Simulation summary

DFT (r2SCAN) gives LuBiS3 [#161] a lattice thermal conductivity along a at 300 K by the Boltzmann equation in r2SCAN of 2.25 W/(m K), a lattice thermal conductivity along b at 300 K by the Boltzmann equation in r2SCAN of 2.25 W/(m K), a lattice thermal conductivity along c at 300 K by the Boltzmann equation in r2SCAN of 2.68 W/(m K), a free path beyond which half of the heat is carried at 300 K by the Boltzmann equation in r2SCAN of 37.6 nm, a mean lattice thermal conductivity with one isotope of each element at 300 K by the Boltzmann equation in r2SCAN of 2.40 W/(m K) and a share of the heat-carrying phonons' scattering that is by four-phonon collisions at 300 K by the Boltzmann equation in r2SCAN of 10.1 %.
HSE06+D3 gives BeHCl [Cmc21] a volume of 13.9 Å³ per atom.
hybrid DFT (HSE06) predicts that MgSO3 [R-3] has a calculated least direct gap of 6.47 eV.
DFT (r2SCAN) predicts that La3HfSb5 [#193] has a volume of 28.8 Å³ per atom.
r²SCAN+rVV10 gives Cs2In4O7 [#162] a bulk modulus of 108 GPa.
DFT (r2SCAN) predicts that the (112) surface plane of SrZn2Ge2 [#139] has a surface energy of 0.69 J/m².
phonons alone in r²SCAN, at 300 K gives Nb13In3 [Amm2] a mean free path of electrons at 300 K in r2SCAN, with any correction for spin-orbit coupling of 1.9 nm and a phonon-limited resistivity at 300 K of 86.05 μΩ cm.
hybrid DFT (HSE06) gives Cs2K2Cd3O5 [P-1] an energy of formation of -1.09 eV per atom.
DFT-PBEsol gives Sc2WC2 [#12] a shear modulus of 100 GPa and a Young's modulus of 248 GPa.
DFT (r2SCAN) predicts that mullite-type Al5O6(BO3) has a calculated band gap of 5.63 eV.
r²SCAN+U, with HSE06's ε∞ gives Bi2MgMnO6 [#15] a static permittivity of 43.9.
DFT (r2SCAN) predicts that TiCuSiAs [#129] has an energy of formation of -0.51 eV per atom.
DFT (r2SCAN) predicts that the (211) surface of TaNb [Pm-3m] has a work function of 3.79 eV.
r²SCAN+DMFT at 600 K with a fixed double counting predicts that Fe5Si [#164] has a resistivity's change with a tenth of the assumed scattering rate of 7 %, a paramagnet's power factor at 600 K by DMFT of 0.0 μW/(cm K²) and an electrons' thermal conductivity at 600 K by DMFT of 11.0 W/(m K).
r²SCAN+rVV10 gives La3Ir2Zn3 [#63] a net moment of 0.00 μB per atom.
DFT (r2SCAN) predicts that La10Sn3Te3 [#189] has an energy of formation of -1.09 eV per atom.